[HSE06] beta-Si3N4 (No. 176), Si-H pair (Si_N–H_i), charge -1, spin 1/2, on the N site with 3 Si at a mean 1.74 Å, about C1 symmetry, nucleus: N with 3 Si at 1.72 to 1.77 Å, 3.63 Å from the atom with the most spin (remark: this charge is never the stable one): isotropic hyperfine parameter A_iso of ¹⁴N = 12.7 MHz, ¹⁴N anisotropic hyperfine constant b (A∥ = a + 2b) = 1.36 MHz, ¹⁴N NQCC = -2.23 MHz, η_Q = 0.11, atomic spin population (Voronoi partitioning) = 0.032 electrons, net s-electron spin within the atom's projector augmented-wave sphere = 0.004 electrons
[DD-PBE0 on HSE06 geometries] Si2N2O (No. 36), Al incorporated on the Si sublattice (Al_Si), charge 0, spin 1/2, about C1 symmetry, nucleus: N with 2 Si at 1.76 Å and 1 Al at 1.93 Å, with the most spin: isotropic hyperfine parameter A_iso of ¹⁴N = 26.6 MHz, ¹⁴N anisotropic hyperfine constant b (A∥ = a + 2b) = 38.5 MHz, ¹⁴N NQCC = 4.97 MHz, atomic spin population (Voronoi partitioning) = 0.822 electrons